DFT results

Compound; Symmetry; Functional; D(E) averaged from about 0.2 eV below to about 0.2 eV above EF [states/eV per atom]
SrMgZnAl2; No. 119; HISS; 0.377